1. gaseous GeMe2(tBu), name: (tert-butyl)dimethylgermanium: binary-encounter-Bethe (BEB) theory on Hartree-Fock orbitals with an ωB97M-V threshold (remark: not checked against measurements) peak electron-impact total ionization cross section (TICS) 20.3 Å², electron ionization (EI) cross-section peak energy 70 eV
2. gaseous Al(NMe2)3, name: tris(dimethylamido)aluminium: binary-encounter-Bethe (BEB) theory on Hartree-Fock orbitals with an ωB97M-V threshold (remark: not checked against measurements) peak electron-impact total ionization cross section (TICS) 26.4 Å², electron ionization (EI) cross-section peak energy 74 eV
3. gaseous As(NCO)3, name: tris(isocyanato)arsine: binary-encounter-Bethe (BEB) theory on Hartree-Fock orbitals with an ωB97M-V threshold (remark: not checked against measurements) peak electron-impact total ionization cross section (TICS) 14.2 Å², electron ionization (EI) cross-section peak energy 93 eV
4. gaseous SiFCl2I, name: dichlorofluoroiodosilane: binary-encounter-Bethe (BEB) theory on Hartree-Fock orbitals with an ωB97M-V threshold (remark: not checked against measurements) peak electron-impact total ionization cross section (TICS) 13.8 Å², electron ionization (EI) cross-section peak energy 70 eV